Zn4As2IBr (space group I-4, no. 82), biaxially strained by +0.8% in the (100) plane
functional: DFT-LDA
energy relative to the unstrained structure: 0.514 meV per atom
mean in-plane stress (negative in compression): 0.416 GPa

trirutile MgTa2O6, +0.8% [110] uniaxial strain
functional: DFT (r2SCAN)
energy relative to the unstrained structure: 0.840 meV per atom
uniaxial normal stress (compression negative): 2.935 GPa

Cu2InGaTe4 (space group I-42m, no. 121), biaxially strained by +1.5% in the (001) plane, cell otherwise fixed
functional: DFT-LDA
energy relative to the unstrained structure: 4.650 meV per atom
mean in-plane stress (negative in compression): 1.711 GPa

CdSbO2F (space group P21/m, no. 11), biaxially strained by -0.5% in the (100) plane
functional: DFT-LDA
energy relative to the unstrained structure: 0.344 meV per atom
mean in-plane stress (negative in compression): -0.765 GPa

Ba2IrCu (space group R3m, no. 160), biaxially strained by +0.75% in the (0001) plane
functional: PET-OMAD-S (machine-learned potential)
energy relative to the unstrained structure: 1.038 meV per atom
mean in-plane stress (negative in compression): 0.632 GPa

TaNbO2Br4I2 (space group Cm, no. 8), -0.8% [001] uniaxial strain
functional: r2SCAN+rVV10
energy relative to the unstrained structure: 0.110 meV per atom
uniaxial normal stress (compression negative): -0.152 GPa

SnSi3 (space group Imm2, no. 44), -1.6% [001] uniaxial strain
functional: r2SCAN+rVV10
energy relative to the unstrained structure: 2.553 meV per atom
uniaxial normal stress (compression negative): -2.192 GPa

HfTiSi (space group P4/nmm, no. 129), uniaxially strained by +2.4% along [110], zero transverse strain
functional: MACE-MPA-0 (machine-learned potential)
energy relative to the unstrained structure: 8.677 meV per atom
uniaxial normal stress (compression negative): 6.573 GPa